Computed values

formula & symmetry & functional & result \\
\hline
HfTeS & Pnma & r2SCAN & density 8.79 g/cc; energy relative to competing phases 232 meV per atom; cohesive energy Ec 5.03 eV atom⁻¹ \\
(131) KSc3O5 surface & Cmcm & r2SCAN+rVV10 & surface energy 1.22 J/m² \\
defect chalcopyrite HgAl2Te4 & - & HSE06 & calculated band gap Eg 1.96 eV \\
Zr4C3O & Pm-3m & r2SCAN & bulk elastic modulus 234 GPa \\